Crystal; Space group; System; Method; Remark; Result
Hf3Ge2SiN8; C2/m, No. 12; -; r2SCAN; doubtful; hole conductivity effective mass (directional harmonic mean) 0.685 m₀
CdZnSeTe; P3m1, No. 156; vanadium atom occupying a zinc lattice site (next to 1 Se and 3 Te), 1 out of 8; PBE; -; "unit-cell parameter a 4.371 angstrom; c-axis length 14.36 angstrom; mean dopant–neighbour distance over the 4 closest atoms 2.644 angstrom; relative change in mean atomic volume 0.696 %"
GeScSbS4; F222; -; PBEsol; doubtful: the gap is so narrow that the bands may be crossed or inverted; calculated electronic band gap 0.06 eV
yttrium tetraboride (YB4); P4/mbm, No. 127; -; PBE; -; density of states within about 0.4 eV of the Fermi energy 0.118 states/eV per atom
TaSiC2; P63mc, No. 186; -; PBE; -; "density of states within about 0.2 eV of the Fermi energy 0.367 states/eV per atom; Hill shear modulus 96.40 GPa; Young's modulus (Voigt–Reuss–Hill average) 248.9 GPa; C11 374.8 GPa; C12 111.8 GPa; C13 104.7 GPa"
MoSSe; P-3m1, No. 164; two-dimensional crystal, 1L; CHGNet 0.3.0+D3(BJ) (machine-learned potential); -; cleavage energy 0.49 J/m²
titanium monosulfide (TiS); -; (11-20)-oriented film, ca. 8 Å thick; LDA; -; E_vac − EF 4.02 eV
ordered Sn0.125Si0.375Ge0.5; P-43m, No. 215; -; LDA; -; "density 4.565 g/cm3; mean nearest-neighbor separation 2.427 angstrom; unit-cell parameter a 5.641 angstrom; average distance from Si to its 4 nearest neighbors 2.409 angstrom; average distance from Sn to its 4 nearest neighbors 2.550 angstrom"
ordered Sn0.5Ge0.5O2; Cmmm, No. 65; -; revTPSS; doubtful: it includes the strain energy of another functional's geometry; formation enthalpy -1.70 eV atom⁻¹
fluorite-type ScH2; Fm-3m; (110) surface, 10.0 Å film; WC; -; density of states within about 0.2 eV of the Fermi energy 0.267 states/eV per atom
CuAl5; Cmmm, No. 65; (100) surface plane, 5.9 Å thick layer; PET-MAD-S 1.6 (machine-learned potential); -; surface energy σ 1.19 J/m²
Ga7Te10; R32, No. 155; neutral gallium vacancy defect (site 1 of 3), 34-atom simulation cell, Te-rich chemical potentials; MACE-MPA-0+D3(BJ) (machine-learned potential); -; energy of formation 1.37 eV